Calculated properties

- BaPt$_{3}$Ag$_{2}$ (P6/mmm), using the BaPt$_{3}$Cu$_{2}$ cell parameters: HSE06 electronic DOS in a window of about ±0.2 eV centered on the Fermi energy 0.238 states/eV per atom
- MgTi2Ir (Fm-3m): PET-OMAD-S (machine-learned potential) VRH shear modulus G 33.32 GPa, polycrystalline Young's modulus (Hill) 93.06 GPa, second-order elastic constant C$_{11}$ 174.2 GPa, second-order elastic constant C$_{12}$ 137.3 GPa, second-order elastic constant C$_{44}$ 49.49 GPa, Hill-averaged Poisson ratio 0.396
- Ni$_{4}$ZnAs$_{3}$ (P$\bar{6}$m2): PBEsol enthalpy of formation -0.25 eV/atom
- Zr2SSeTe2 (R3m): HSE06 theoretical band gap 0.85 eV